Computed values

With PBEsol, we obtain for the (010) surface of Sc5ZrRh6 (Cmmm) (20.2 Å film) a density of states within about 0.2 eV of the Fermi energy of 0.577 states/eV per atom. With OFR2, we obtain for GeSi9C2 (Pmm2) a density of states within about 0.4 eV of the Fermi energy of 0.053 states/eV per atom. Calculations on a SnNiLa3(10-10) slab (P6_3/mmc) (12.8 Å film) with HSE06 yield a computed energy band gap of 0.00 eV. Calculations on Zr substituting for Y in Y2RuFe3 (P63/mmc) (25% Zr) with HSE06 yield a density of states within about 0.4 eV of the Fermi energy of 0.439 states/eV per atom, a DOS spin polarization near EF of -22.88 %, a total spin moment ms of the cell of 13.91 μ_B and a largest local magnetic moment (spin contribution) of 2.986 μ_B. Calculations on Cd3SbBr3 (Pm-3m) with PBEsol yield a R(589 nm) of 29.60 %, a real refractive index (589 nm) of 2.876, an extinction coefficient k at 589 nm of 1.148, a real refractive index (193 nm) of 1.430 and an extinction coefficient k at 193 nm of 1.199. With vdW-DF2, we obtain for WNbTaHfC4 (Cm) a density of states within about 0.4 eV of the Fermi energy of 0.353 states/eV per atom and an energy of mixing ΔE_mix (reference states: HfNb2WC4 and HfTa2WC4, both in space group Cm) of -1.164 meV/atom. Calculations on YAg8 (I4/mmm) with optB86b-vdW yield a density of states within about 0.2 eV of the Fermi energy of 0.429 states/eV per atom. Calculations on BaSeS (Cmcm) with PET-OMat-S+D3(BJ) (machine-learned potential) yield a cell volume per atom of 29.6 Å3/atom. Calculations on a 2D sheet of ZrBrCl (R3m) (1 layer) with HSE06+D3(BJ) yield a computed lowest direct band-gap energy E_dir of 2.145 eV and a hole effective mass mh* harmonically averaged over directions of 0.406 m₀. Calculations on a TiYF6(0 0 1) slab (Fm-3m) (8.2 Å film) with r2SCAN yield a mean nearest-neighbour (NN) spacing of 1.981 Å, a slab thickness d between the centres of the outermost atoms of 8.267 Å and a minimum atomic pair distance r_min of 1.771 Å. Calculations on a Ni3Sn-type InNi3(0001) slab (6.2 Å film) with optB88-vdW yield a density of states within about 0.2 eV of the Fermi energy of 1.333 states/eV per atom and a largest local magnetic moment (spin contribution) of 0.324 μ_B. Calculations on an IrBa(11-20) slab (P6_3/mmc) (7.9 Å film) with BEEF-vdW yield an E_vac − EF of 2.93 eV. With r2SCAN-L, we obtain for Sc5GeS4 (I4/m) (remark: doubtful: it includes the strain energy of another functional's geometry) a ΔHf of -1.83 eV/atom. With PBEsol, we obtain for bismuth on the lead site (BiPb) in PbCsBr3 (R-3c) (1 in 6) (remark: doubtful) a total spin moment ms of the cell of 0.333 μ_B and a largest local magnetic moment (spin contribution) of 0.091 μ_B. With LDA, we obtain for a Zn7Cu2La3(1 0 0) slab (C2/m) (8.8 Å film) a density of states within about 0.2 eV of the Fermi energy of 0.731 states/eV per atom. Calculations on Ti2SrBaO6 (Imm2) with r2SCAN yield a cell volume per atom of 12.6 Å3/atom.